Formula & Space group & Case & Functional & Remark & Specific surface energy [J m⁻²] \\
\hline
IrCo$_2$Ga & F$\bar{4}$3m & (110) face, 4.1 Å film & r2SCAN+rVV10 & doubtful: it includes the strain energy of another functional's geometry & 2.09 \\